Computed values

PBEsol on r2SCAN geometries gives dissolved Sn in TiSi [Pnma] (rich limits set by the pure elements or spontaneous vacancies, ignoring other compounds) (remark: the same calculation in r2SCAN missed its lab check) a Ti-rich equilibrium activation enthalpy of diffusion via V_Si, with its most stable site as the zero of energy of 4.22 eV and an equilibrium activation energy Q for diffusion via Si vacancies in the Si-rich limit, measured from its lowest-energy site of 5.93 eV.
PBEsol on r2SCAN geometries predicts that bismuth impurity atoms dissolved in molybdenum disilicide (MoSi2) [I4/mmm, no. 139] (rich limits from the elemental reference phases or the onset of spontaneous vacancy formation, neglecting secondary compound phases) (remark: the same calculation in r2SCAN missed its lab check; may not be converged with the cell's size; this route is in doubt) has a Mo-rich equilibrium activation enthalpy of diffusion via V_Si, with its most stable site as the zero of energy of 1.65 eV and an equilibrium activation energy Q for diffusion via Si vacancies in the Si-rich limit, measured from its lowest-energy site of 2.55 eV.